Computed values

DFT-PBEsol gives PbHg₂Sc₃Hf₃N₅ (P3m1, No. 156) a density of 11.01 g cm⁻³, an energy relative to competing phases of 61 meV/atom and a DOS at the Fermi level of 0.49 per eV per atom.

r2SCAN+U gives V₂O₅ (P4/n, No. 85) a density of 3.41 g cm⁻³. As measured, V2O5 (shcherbinaite, Pmmn) has a density of 3.36 g/cm³ (synthetic).

DFT (r2SCAN) predicts that Ru16Si16H (I4/mmm) (no spin) has a density of 8.56 g cm⁻³, an atomization energy per atom of 5.95 eV atom⁻¹ and a DOS at the Fermi level of 0.15 per eV per atom.

DFT (r2SCAN) gives AgCd2AlS4 (P-6m2) a density of 4.53 g cm⁻³, an energy relative to competing phases of 165 meV/atom, an atomization energy per atom of 3.25 eV atom⁻¹ and a DOS at the Fermi level of 0.01 per eV per atom.

DFT (r2SCAN) gives W₂AlB₂ (P4₂/nmc, No. 137) a density of 12.50 g cm⁻³, an atomization energy per atom of 6.72 eV atom⁻¹ and a DOS at the Fermi level of 0.21 per eV per atom.

DFT (r2SCAN) predicts that Ta₂NbC₃ (P6₃/mmc, No. 194) has a density of 12.19 g cm⁻³, an energy relative to competing phases of 14 meV/atom, an atomization energy per atom of 8.20 eV atom⁻¹ and a DOS at the Fermi level of 0.34 per eV per atom.

DFT (r2SCAN) predicts that Ti₆InGa (Pmma, No. 51) has a density of 5.68 g cm⁻³, an atomization energy per atom of 4.42 eV atom⁻¹ and a DOS at the Fermi level of 0.541 per eV per atom.

DFT (r2SCAN) predicts that HfW₂O₆ (P2₁/c, No. 14) has a density of 10.22 g cm⁻³, an energy relative to competing phases of 36 meV/atom, an atomization energy per atom of 7.00 eV atom⁻¹ and a DOS at the Fermi level of 0.11 per eV per atom.

r2SCAN+rVV10 predicts that Cs₅Cd₃F₁₁ (P4/mmm, No. 123) has a density of 5.35 g cm⁻³, an energy relative to competing phases of 8 meV/atom and an atomization energy per atom of 3.74 eV atom⁻¹.

DFT (r2SCAN) gives Nb₇VO₂₀ (Immm, No. 71) (without spin polarization) a density of 4.34 g cm⁻³ and an atomization energy per atom of 6.63 eV atom⁻¹.

DFT (r2SCAN) gives Li₃CaLuSiN₄ (C2/m, No. 12) a density of 4.94 g cm⁻³ and an atomization energy per atom of 4.70 eV atom⁻¹.

DFT (r2SCAN) predicts that Hf4Si5Se (Cmcm) has a density of 9.09 g cm⁻³, an energy relative to competing phases of 11 meV/atom, an atomization energy per atom of 6.00 eV atom⁻¹ and a DOS at the Fermi level of 0.25 per eV per atom.

DFT (r2SCAN) predicts that CeBiHf₆Si₈O₃₂ (Cm, No. 8) has a density of 6.66 g cm⁻³, an energy relative to competing phases of 42 meV/atom and an atomization energy per atom of 6.83 eV atom⁻¹.

DFT (r2SCAN) gives LaB7C3N4 (P63/m) a density of 2.67 g cm⁻³, an energy relative to competing phases of 88 meV/atom and an atomization energy per atom of 6.80 eV atom⁻¹.

r2SCAN+rVV10 gives Sc7PbB12Bi (P3m1) a density of 5.52 g cm⁻³, an energy relative to competing phases of 68 meV/atom, an atomization energy per atom of 6.08 eV atom⁻¹ and a DOS at the Fermi level of 0.34 per eV per atom.

DFT (r2SCAN) gives Hf₃B₅Bi (P3̄m1, No. 164) (without spin polarization) a density of 11.43 g cm⁻³, an atomization energy per atom of 6.72 eV atom⁻¹ and a DOS at the Fermi level of 0.139 per eV per atom.

DFT (r2SCAN) predicts that Na₂ScInSe₄ (P2/m, No. 10) has a density of 4.59 g cm⁻³, an energy relative to competing phases of 17 meV/atom and an atomization energy per atom of 3.75 eV atom⁻¹.

DFT (r2SCAN) predicts that Ba2Ag2CdTe2SeF2 (Imm2) has a density of 6.17 g cm⁻³ and an atomization energy per atom of 3.82 eV atom⁻¹.

r2SCAN+rVV10 predicts that NaLi2Ba3Lu2YO9 (C2221) has a density of 6.59 g cm⁻³, an energy relative to competing phases of 66 meV/atom and an atomization energy per atom of 5.81 eV atom⁻¹.

r2SCAN+rVV10 gives RbY5Te14 (P21/m) a density of 5.93 g cm⁻³, an energy relative to competing phases of 21 meV/atom and an atomization energy per atom of 4.06 eV atom⁻¹.

DFT (r2SCAN) gives NaBaCuSe₂ (Fddd, No. 70) a density of 5.19 g cm⁻³, an energy relative to competing phases of 140 meV/atom and an atomization energy per atom of 3.68 eV atom⁻¹.

DFT (r2SCAN) predicts that K₄LiCuAs₂ (C2/m, No. 12) has a density of 2.71 g cm⁻³, an energy relative to competing phases of -6 meV/atom and an atomization energy per atom of 2.36 eV atom⁻¹.

DFT (r2SCAN) predicts that Rb₂ScInSe₄ (R3̄m, No. 166) has a density of 4.75 g cm⁻³, an energy relative to competing phases of 51 meV/atom and an atomization energy per atom of 3.69 eV atom⁻¹.

DFT (r2SCAN) predicts that Li₇CuF₈ (Fm3̄m, No. 225) has a density of 3.20 g cm⁻³, an energy relative to competing phases of 90 meV/atom and an atomization energy per atom of 4.23 eV atom⁻¹.

DFT (r2SCAN) gives CsRbBa₂Zr₂Nb₂O₁₂ (P4̄m2, No. 115) a density of 6.14 g cm⁻³, an energy relative to competing phases of 44 meV/atom and an atomization energy per atom of 6.32 eV atom⁻¹.

r2SCAN+rVV10 predicts that KAg₂SbS₄ (I222, No. 23) has a density of 4.25 g cm⁻³ and an atomization energy per atom of 3.26 eV atom⁻¹.

DFT (r2SCAN) gives Mn5Ge4O18 (C2/m) a density of 5.59 g cm⁻³, an energy relative to competing phases of 5 meV/atom and an atomization energy per atom of 4.99 eV atom⁻¹.

r2SCAN+rVV10 predicts that W₇Mo₄Tc₂Pb (P4/nmm, No. 129) has a density of 15.01 g cm⁻³, an energy relative to competing phases of 37 meV/atom, an atomization energy per atom of 7.05 eV atom⁻¹ and a DOS at the Fermi level of 0.55 per eV per atom.

r2SCAN+U predicts that TiVO₄ (C222₁, No. 20) has a density of 4.01 g cm⁻³ and an energy relative to competing phases of 30 meV/atom.

HSEsol predicts that RbPb26Se26F (Fm-3m) has a density of 8.21 g cm⁻³ and an energy relative to competing phases of 20 meV/atom.

optB86b-vdW predicts that B₂O₃ (R3̄, No. 148) has a density of 2.20 g cm⁻³ and an energy relative to competing phases of 57 meV/atom. Measurements on B2O3 (amorphous) find a density of 1.81 g/cm³ (298 K).

r2SCAN+rVV10 gives LaCdAsTe (P3̄m1, No. 164) a density of 6.04 g cm⁻³, an energy relative to competing phases of 111 meV/atom and an atomization energy per atom of 3.83 eV atom⁻¹.